Computed values

Compound & Space group & Case & Theory & Result \\
\hline
Ni5CoPt4 & P4/mmm & - & GGA-PBEsol & density 15.18 g/cm³; mean distance to the nearest neighbour 2.550 Å; lattice constant a 2.658 Å; lattice constant c 17.53 Å; mean distance from the Co site to its 12 nearest neighbours 2.505 Å \\
Co5Si & Cmmm & on the lattice of Co5Ge & GGA-PBEsol & mean distance to the nearest neighbour 2.440 Å; mean distance from the Si site to its 12 nearest neighbours 2.488 Å \\
NiCo6Ge & P-6m2 & - & r²SCAN & formation energy -0.01 eV per atom \\
MoWTe4 & P-6m2 & - & rev-vdW-DF2 & mean electron effective mass 0.46 electron masses \\